DFT results

According to r²SCAN, CaMgSe2 (space group R-3m) has a calculated bandgap of 2.89 eV. According to r²SCAN, orthorhombic CdZn$_{2}$F$_{6}$ (space group Pnma) has a net magnetic moment μ of 0.00 μ_B/atom. According to r²SCAN, the (111) surface of TiC53 (space group F-43m) (remark: may be polar) has a surface energy of 2.82 J/m2. At the the study of doping limits (r2SCAN+rVV10, against HSE06's band edges) level, orthorhombic K$_{2}$P$_{3}$ (space group Fmmm) shows a p-type doping limit relative to the valence band maximum of -0.61 eV and an upper limit of the Fermi level under n-type doping, measured down from the CBM of -0.52 eV. According to r²SCAN, the (010) surface plane of triclinic LiCu$_{5}$Mg$_{3}$Zn$_{4}$Al$_{4}$Se$_{16}$ (space group P1) has a surface energy of 0.47 J/m2. According to r2SCAN+rVV10, RbLaSi2Te2O12 (space group P312) has a bulk modulus of 95 GPa. According to r²SCAN, CuGe12Si16P3 (space group P1) has a formation energy of 0.02 eV per atom. At the HSE06 level, monoclinic Ag$_{2}$CdSiSe$_{2}$S$_{2}$ (space group C2) shows a volume of 24.1 Å³ per atom. According to r2SCAN+rVV10, orthorhombic CsVS$_{3}$ (space group Immm) has a density of 3.11 g/cm^3, an energy above the lowest-energy combination of other phases of 76 meV/atom and a cohesive energy (E$_{coh}$) of 4.10 eV per atom. At the r2SCANh level, orthorhombic Ba$_{16}$Ag$_{15}$Sb$_{15}$PH (space group Amm2) shows a density of 6.23 g/cm^3 and an energy above the lowest-energy combination of other phases of 10 meV/atom. According to DD-RSH-CAM with spin-orbit coupling, NaAlGeTe4 (space group I-4) has a calculated bandgap of 1.81 eV. At the r²SCAN level, Ba2In2Si3O10S (space group Pca21) shows a formation energy of -2.75 eV per atom. According to r²SCAN, orthorhombic CsV$_{4}$C$_{4}$ (space group Cmmm) (remark: the magnetic order is undecided) has a largest atom-resolved magnetic moment of 0.40 μB, a magnetic polarization J of 0.14 T, a Fermi-level spin polarization magnitude of 21 % and an energy by which FM order is favored over the best competing order of 6 meV per magnetic atom. According to r2SCAN+rVV10, cubic Sc$_{3}$TaC$_{3}$ (space group I4$_{1}$32) has a volume of 13.8 Å³ per atom. According to evGW0, monoclinic RbScAl$_{4}$CTeSe$_{5}$ (space group Cm) has a calculated bandgap of 2.75 eV. According to LDA, cubic Ti$_{6}$Pd$_{16}$Al$_{7}$ (space group Fm$\bar{3}$m) has a volume of 14.6 Å³ per atom. At the r²SCAN level, the (100) surface of Na3VO4 (space group P-1) shows a surface energy of 0.44 J/m2. According to r2SCAN+rVV10, Sr2Mg4SbAs3 (space group P-3m1) has a density of 3.94 g/cm^3, an energy above the lowest-energy combination of other phases of 18 meV/atom and a cohesive energy (E$_{coh}$) of 3.40 eV per atom. At the r²SCAN level, cubic FeCuGa$_{2}$ (space group Fm$\bar{3}$m) shows a density of 8.37 g/cm^3, an energy above the lowest-energy combination of other phases of 120 meV/atom, a cohesive energy (E$_{coh}$) of 3.56 eV per atom and a DOS at the Fermi level of 0.28 per eV per atom. At the r2SCAN+U level, Ba15Cu8CdW8O48 (space group P-4m2) shows a volume of 13.4 Å³ per atom. At the r²SCAN level, hexagonal CsTi$_{12}$Mo$_{3}$C$_{12}$O$_{6}$ (space group P$\bar{6}$2m) shows a net magnetic moment μ of 0.00 μ_B/atom. According to r²SCAN, the (100) surface plane of cubic Ni$_{24}$Ir$_{5}$ (space group I$\bar{4}$3m) has an adsorption energy E$_{ads}$ of F at the r2SCAN level of -0.98 eV. At the r²SCAN level, Mn2RuAg (space group P4/nmm) shows a net magnetic moment μ of 0.00 μ_B/atom. According to r²SCAN, rhombohedral RbIrSe$_{2}$ (space group R$\bar{3}$m) has an electronic part of the relative permittivity at the r²SCAN level of 8.96. According to r²SCAN, orthorhombic TiNiSi (space group Pnma) has a net magnetic moment μ of 0.00 μ_B/atom. According to r²SCAN, orthorhombic CsScF4 (space group #59) has a net magnetic moment μ of 0.00 μ_B/atom. At the r²SCAN level, Cr3TeSe3 (space group P63/m) shows a density of 5.07 g/cm^3, an energy above the lowest-energy combination of other phases of 106 meV/atom, a cohesive energy (E$_{coh}$) of 3.53 eV per atom and a DOS at the Fermi level of 0.34 per eV per atom. According to r²SCAN, a neutral O vacancy in B2TeO6 (space group R-3) has a net moment change per monovacancy (ΔM$_{vac}$) of 0.00 μB. At the LDA level, Co3Ni3GeP2 (space group P-62m) shows a bulk modulus of 241 GPa. According to r2SCAN+rVV10, orthorhombic KY$_{2}$CuTeSe$_{3}$ (space group Cmcm) has a bulk modulus of 46 GPa. At the r²SCAN level, cubic Ti$_{2}$NiCu$_{3}$Al$_{2}$ (space group Pn$\bar{3}$m) shows a net magnetic moment μ of 0.00 μ_B/atom. At the r²SCAN level, the (21$\bar{3}$0) surface plane of hexagonal Zr$_{3}$Re$_{2}$Si$_{3}$C (space group P6$_{3}$/mcm) shows a WF of 4.39 eV.